| Crystal | Case | Theory | Remark | Result |
|---|---|---|---|---|
| amorphous InGaZnO4 cooled from the melt at 270 K/ps | O atom (bonded to 1 In, 1 Ga and 1 Zn; 4.00 Å from the defect) at interstitial H (charge +1; as a hydroxyl; nearest metals Ga at 2.3 Å, Zn at 2.5 Å, Zn at 2.7 Å, In at 2.8 Å and In at 3.5 Å) | r²SCAN | such values missed their lab check; a learned potential made the glass; includes a lasting rearrangement of the glass | quadrupole coupling C_Q of ¹⁷O 5.95 MHz; field-gradient asymmetry η 0.34 |
| amorphous In-Ga-Zn oxide (In:Ga:Zn = 2:1:2) | O atom (neighbours Ga at 1.80 Å (which has 4 O), Zn at 2.04 Å (5 O), In at 2.07 Å (6 O); 2.8 Å from the defect) at interstitial H (charge -1; as H on metal; nearest metals Zn at 1.7 Å, In at 1.8 Å, In at 2.4 Å, In at 3.1 Å and Zn at 3.6 Å) | r²SCAN | such values missed their lab check; a learned potential made the glass; usually not the lowest form at this charge | quadrupole coupling C_Q of ¹⁷O -4.14 MHz; field-gradient asymmetry η 0.65 |
| amorphous Ga-Zn mixed oxide with a molar Ga-to-Zn ratio of 1:1 | O atom (bonded to 1 Ga and 2 Zn; to 2 Ga and 2 Zn without the defect; 3.31 Å from the defect) at interstitial H (charge +1; as a hydroxyl; nearest metals Ga at 2.4 Å, Ga at 2.6 Å, Zn at 2.6 Å, Zn at 2.6 Å and Zn at 2.6 Å) | r²SCAN | such values missed their lab check; a learned potential made the glass; includes a lasting rearrangement of the glass | quadrupole coupling C_Q of ¹⁷O 4.18 MHz; field-gradient asymmetry η 0.78 |
| non-crystalline In2O3 | O atom (bonded to 4 In at 2.18 to 2.26 Å), pristine, quenched model 1 | HSE06 on r²SCAN geometries | such values missed their lab check; a learned potential made the glass; the sign means little, as η is near 1 | quadrupole coupling C_Q of ¹⁷O 1.90 MHz |
| non-crystalline Ga2O3 | O atom (bonded to 3 Ga; 3.62 Å from the defect) (the higher in coupling of 2 such) at an O vacancy holding one H (charge -1; as H on metal; the missing O was bonded to 3 Ga; nearest metals Ga at 1.7 Å, Ga at 1.8 Å, Ga at 2.5 Å, Ga at 3.0 Å and Ga at 3.7 Å) | HSE06 on r²SCAN geometries | such values missed their lab check; a learned potential made the glass; metals trap two of the electrons, and in HSE06 such forms are almost never as stable as charge +1; the sign means little, as η is near 1 | quadrupole coupling C_Q of ¹⁷O -3.39 MHz |
| non-crystalline In–Ga–Zn oxide with [In]:[Ga]:[Zn] = 3:1:2 | O atom (bonded to 2 In and 1 Zn at 1.86 to 2.12 Å), pristine, quenched model 3 | r²SCAN | such values missed their lab check; a learned potential made the glass | quadrupole coupling C_Q of ¹⁷O 4.04 MHz; field-gradient asymmetry η 0.47 |
| non-crystalline In–Ga–Zn oxide with [In]:[Ga]:[Zn] = 2:2:1 | O atom (bonded to 1 In, 1 Ga and 1 Zn at 1.81 to 2.10 Å), pristine, quenched model 2 | r²SCAN | such values missed their lab check; a learned potential made the glass; the sign means little, as η is near 1 | quadrupole coupling C_Q of ¹⁷O -5.14 MHz; field-gradient asymmetry η 0.96 |
| amorphous Ga-Zn mixed oxide with a molar Ga-to-Zn ratio of 1:2 | O atom (neighbours Ga at 1.82 Å (which has 4 O), Zn at 1.93 Å (4 O), Zn at 1.93 Å (4 O); 3.33 Å from the defect) at an O vacancy holding one H (charge +1; as H on metal; the missing O was bonded to 1 Ga and 3 Zn; nearest metals Ga at 1.8 Å, Zn at 1.9 Å, Zn at 2.4 Å, Zn at 3.0 Å and Zn at 3.2 Å) | LAK on r²SCAN geometries | such values missed their lab check; a learned potential made the glass; the sign means little, as η is near 1 | quadrupole coupling C_Q of ¹⁷O -4.12 MHz; field-gradient asymmetry η 0.98 |
| amorphous In-Zn oxide (In:Zn = 1:1) | O atom (bonded to 3 In and 1 Zn; to 3 In without the defect; 2.57 Å from the defect) at interstitial H (charge -1; as H on metal; nearest metals In at 1.8 Å, In at 2.0 Å, In at 2.9 Å, In at 2.9 Å and In at 3.0 Å) | r²SCAN | such values missed their lab check; a learned potential made the glass; usually not the lowest form at this charge | quadrupole coupling C_Q of ¹⁷O 2.15 MHz; field-gradient asymmetry η 0.56 |
| amorphous In-Ga oxide (In:Ga = 1:2) | O atom (bonded to 1 In and 2 Ga; 3.35 Å from the defect) at an O vacancy holding two H (charge +2; as one H on metal and a hydroxyl; the missing O was bonded to 1 In and 2 Ga; nearest metals Ga at 1.8 Å, In at 2.1 Å, Ga at 2.2 Å, In at 3.3 Å and Ga at 3.6 Å) | r²SCAN | such values missed their lab check; a learned potential made the glass; the structure isn't a minimum in HSE06 | quadrupole coupling C_Q of ¹⁷O 4.58 MHz; field-gradient asymmetry η 0.74 |
| non-crystalline In–Ga–Zn oxide with [In]:[Ga]:[Zn] = 1:3:2 | O atom (neighbours Ga at 1.82 Å (which has 4 O), Zn at 1.96 Å (5 O), Ga at 2.01 Å (5 O), Zn at 2.28 Å (4 O); 3.37 Å from the defect) at interstitial H (charge -1; as H on metal; nearest metals In at 1.8 Å, Zn at 2.2 Å, Zn at 2.9 Å, Zn at 2.9 Å and Ga at 3.1 Å) | r²SCAN | such values missed their lab check; a learned potential made the glass; usually not the lowest form at this charge; includes a lasting rearrangement of the glass | quadrupole coupling C_Q of ¹⁷O 3.89 MHz; field-gradient asymmetry η 0.62 |
| amorphous In-Zn mixed oxide with a molar In-to-Zn ratio of 1:2 | O atom (bonded to 1 In and 3 Zn; 3.15 Å from the defect) at an O vacancy (charge +2; the missing O was bonded to 1 In and 3 Zn; nearest metals In at 2.3 Å, Zn at 2.4 Å, Zn at 2.5 Å, Zn at 2.7 Å and Zn at 3.3 Å) | HSE06 on r²SCAN geometries | such values missed their lab check; a learned potential made the glass | quadrupole coupling C_Q of ¹⁷O -2.08 MHz |
| amorphous In-Ga oxide (In:Ga = 1:1) | O atom (neighbours In at 2.14 Å (which has 6 O), In at 2.17 Å (6 O), In at 2.21 Å (5 O), In at 2.22 Å (5 O); 3.46 Å from the defect) at an O vacancy holding one H (charge +1; as H on metal; the missing O was bonded to 4 In; nearest metals In at 2.2 Å, In at 2.3 Å, In at 2.4 Å, In at 2.5 Å and In at 3.7 Å) | HSE06 on r²SCAN geometries | such values missed their lab check; a learned potential made the glass | quadrupole coupling C_Q of ¹⁷O -1.68 MHz; field-gradient asymmetry η 0.46 |
| non-crystalline In–Ga–Zn oxide with [In]:[Ga]:[Zn] = 2:1:1 | O atom (bonded to 3 In and 1 Zn; 3.88 Å from the defect) at an O vacancy (charge +2; the missing O was bonded to 2 In and 2 Zn; nearest metals Zn at 2.2 Å, Zn at 2.4 Å, In at 2.5 Å, In at 2.7 Å and Ga at 2.9 Å) | HSE06 on r²SCAN geometries | such values missed their lab check; a learned potential made the glass; includes a lasting rearrangement of the glass | quadrupole coupling C_Q of ¹⁷O 1.66 MHz |
| amorphous In-Zn mixed oxide with a molar In-to-Zn ratio of 2:1 | O atom (bonded to 4 In; 3.84 Å from the defect) at an O vacancy (charge 0; the missing O was bonded to 2 In and 2 Zn; nearest metals In at 1.7 Å, Zn at 2.2 Å, In at 2.4 Å, Zn at 2.6 Å and Zn at 3.3 Å) | HSE06 on r²SCAN geometries | such values missed their lab check; a learned potential made the glass | quadrupole coupling C_Q of ¹⁷O -1.23 MHz |
| amorphous In-Ga-Zn oxide (In:Ga:Zn = 4:2:3) | O atom (bonded to 2 In and 2 Ga; 2.94 Å from the defect) at an O vacancy holding two H (charge 0; as two H on metals; the missing O was bonded to 3 In and 1 Zn; nearest metals Zn at 2.1 Å, In at 2.2 Å, In at 2.3 Å, In at 2.5 Å and Zn at 3.1 Å) | HSE06 on r²SCAN geometries | such values missed their lab check; a learned potential made the glass | quadrupole coupling C_Q of ¹⁷O 3.85 MHz |